1. F6 In1 Na1 W1 (P-31c): r2SCAN+U quadrupole coupling size (In) 27.9 MHz, highest NQR line (In) 4.66 MHz, field gradient Vzz (W) 39.3 ×10²¹ V/m², field gradient's asymmetry (W) 0.00, field gradient Vzz (F) 8.04 ×10²¹ V/m², field gradient's asymmetry (F) 0.40
2. La2 Ni1 Sr1 (R3m): r2SCAN quadrupole coupling size (Ni) 4.33 MHz, highest NQR line (Ni) 2.16 MHz
3. Zr3Ir2CuZn2Al (Amm2): r2SCAN quadrupole coupling size (Zn) 7.49 MHz, highest NQR line (Zn) 2.10 MHz, field gradient Vzz (Al) 1.32 ×10²¹ V/m², field gradient's asymmetry (Al) 0.87, quadrupole coupling size (Al) 4.67 MHz, highest NQR line (Al) 1.26 MHz
4. Au1 Ba1 Ge2 Si1 Sr1 (Fmmm): r2SCAN quadrupole coupling size (Sr) 3.47 MHz, highest NQR line (Sr) 0.577 MHz, field gradient Vzz (Ge) 4.56 ×10²¹ V/m², field gradient's asymmetry (Ge) 0.80, quadrupole coupling size (Ge) 21.6 MHz, highest NQR line (Ge) 3.41 MHz
5. Sr2LuRuO6 (P21/c): r2SCAN quadrupole coupling size (Lu) 143 MHz, highest NQR line (Lu) 29.1 MHz, field gradient Vzz (Ru) -0.38 ×10²¹ V/m², field gradient's asymmetry (Ru) 1, quadrupole coupling size (Ru) 4.21 MHz, highest NQR line (Ru) 1.11 MHz
6. Sr2MgZn4Si3 (P-4m2): r2SCAN quadrupole coupling size (Mg) 8.35 MHz, highest NQR line (Mg) 2.51 MHz
7. As1 Ba1 Ru1 (P4/nmm): r2SCAN+rVV10 quadrupole coupling size (Ru) 36.8 MHz, highest NQR line (Ru) 11.0 MHz, field gradient Vzz (As) -2.24 ×10²¹ V/m², field gradient's asymmetry (As) 0.00, quadrupole coupling size (As) 16.8 MHz, highest NQR line (As) 8.42 MHz
8. RbCoTiS3 (P21/m): r2SCAN quadrupole coupling size (Co) 22.8 MHz, highest NQR line (Co) 4.62 MHz, field gradient Vzz (Ti) -1.97 ×10²¹ V/m², field gradient's asymmetry (Ti) 0.21, quadrupole coupling size (Ti) 11.7 MHz, highest NQR line (Ti) 2.51 MHz
9. Br4 In1 K1 Rb2 (P2/m): r2SCAN+rVV10 quadrupole coupling size (In) 8.73 MHz, highest NQR line (In) 1.37 MHz
10. BiCuS2 (Pm): r2SCAN quadrupole coupling size (Cu) 12.0 MHz, highest NQR line (Cu) 6.89 MHz
11. C1 Cr1 Ga1 Mo1 (P6_3mc): r2SCAN quadrupole coupling size (Cr) 6.08 MHz, highest NQR line (Cr) 3.04 MHz, field gradient Vzz (Ga) -14.2 ×10²¹ V/m², field gradient's asymmetry (Ga) 0.00, quadrupole coupling size (Ga) 58.7 MHz, highest NQR line (Ga) 29.3 MHz
12. Ba2 Ga4 In3 Zn1 (P-4m2): r2SCAN quadrupole coupling size (Zn) 9.58 MHz, highest NQR line (Zn) 2.87 MHz
13. Bi2 N1 Sr4 (I4/mmm): r2SCAN+rVV10 quadrupole coupling size (N) 0.526 MHz, highest NQR line (N) 0.394 MHz
14. Cu1 Ge1 Zr1 (Pnma): r2SCAN quadrupole coupling size (Cu) 7.54 MHz, highest NQR line (Cu) 3.98 MHz, field gradient Vzz (Ge) 7.20 ×10²¹ V/m², field gradient's asymmetry (Ge) 0.20, quadrupole coupling size (Ge) 34.1 MHz, highest NQR line (Ge) 5.67 MHz
15. Ir2 Sc1 Zn1 (P4/mmm): r2SCAN quadrupole coupling size (Zn) 2.70 MHz, highest NQR line (Zn) 0.809 MHz
16. Cu3 Pd1 Zn1 (C2/m): r2SCAN quadrupole coupling size (Zn) 8.65 MHz, highest NQR line (Zn) 2.59 MHz
17. C14H12N2NiO2 (P2_1/c): r2SCAN+rVV10 quadrupole coupling size (Ni) 58.8 MHz, highest NQR line (Ni) 31.7 MHz, field gradient Vzz (O) 12.0 ×10²¹ V/m², field gradient's asymmetry (O) 0.33, quadrupole coupling size (O) 7.44 MHz, highest NQR line (O) 2.19 MHz
18. KGd(CO3)F2 (Fddd): r2SCAN quadrupole coupling size (Gd) 311 MHz, highest NQR line (Gd) 177 MHz, field gradient Vzz (C) 3.10 ×10²¹ V/m², field gradient's asymmetry (C) 0.09, field gradient Vzz (F) 2.07 ×10²¹ V/m², field gradient's asymmetry (F) 0.44
19. Au3 Ba1 Pd1 Pt1 (P-6m2): r2SCAN quadrupole coupling size (Pd) 109 MHz, highest NQR line (Pd) 32.6 MHz
20. In1 La2 O7 Sb1 (Imma): r2SCAN quadrupole coupling size (Sb) 159 MHz, highest NQR line (Sb) 47.1 MHz
21. Cu1 Ge2 O6 Zn1 (C2/c): r2SCAN+U quadrupole coupling size (Zn) 30.9 MHz, highest NQR line (Zn) 9.22 MHz, field gradient Vzz (Ge) -7.97 ×10²¹ V/m², field gradient's asymmetry (Ge) 0.39, quadrupole coupling size (Ge) 37.8 MHz, highest NQR line (Ge) 6.22 MHz
22. Fe1 Ge2 Ru1 Y1 (I-4m2): r2SCAN quadrupole coupling size (Ru) 4.22 MHz, highest NQR line (Ru) 1.22 MHz, field gradient Vzz (Ge) 5.79 ×10²¹ V/m², field gradient's asymmetry (Ge) 0.16, quadrupole coupling size (Ge) 27.5 MHz, highest NQR line (Ge) 4.57 MHz
23. K1 O4 Os1 Rb2 (I4/mmm): r2SCAN quadrupole coupling size (K) 5.95 MHz, highest NQR line (K) 3.04 MHz, field gradient Vzz (O) 10.1 ×10²¹ V/m², field gradient's asymmetry (O) 0.21, quadrupole coupling size (O) 6.23 MHz, highest NQR line (O) 1.85 MHz
24. Mn1 Nb1 Ni14 (P4/mmm): r2SCAN quadrupole coupling size (Mn) 5.76 MHz, highest NQR line (Mn) 1.73 MHz
25. Cu1 F3 Li1 (Cc): r2SCAN+U quadrupole coupling size (Cu) 124 MHz, highest NQR line (Cu) 65.3 MHz
26. B3 Ti1 V1 (Cmcm): r2SCAN quadrupole coupling size (V) 3.04 MHz, highest NQR line (V) 0.582 MHz
27. Co1 O6 Po1 Sr2 (P2_1/c): r2SCAN+U quadrupole coupling size (Co) 82.8 MHz, highest NQR line (Co) 17.7 MHz, field gradient Vzz (Po) -2.03 ×10²¹ V/m², field gradient's asymmetry (Po) 0.71
28. Cu1 Ni1 Pd4 (P4/mmm): r2SCAN quadrupole coupling size (Cu) 5.24 MHz, highest NQR line (Cu) 2.62 MHz
29. Sc6SbAs2S3 (C2/m): r2SCAN quadrupole coupling size (As) 4.85 MHz, highest NQR line (As) 2.52 MHz
30. K2 Mo1 O8 P1 Sm1 (Ibca): r2SCAN quadrupole coupling size (Mo) 1.81 MHz, highest NQR line (Mo) 0.509 MHz, field gradient Vzz (P) 1.77 ×10²¹ V/m², field gradient's asymmetry (P) 0.12
31. Co1 Mn1 Rh6 (P4/mmm): r2SCAN quadrupole coupling size (Co) 9.68 MHz, highest NQR line (Co) 2.07 MHz
32. Ba2 F6 O1 Ru1 (Cc): r2SCAN quadrupole coupling size (O) 2.59 MHz, highest NQR line (O) 0.776 MHz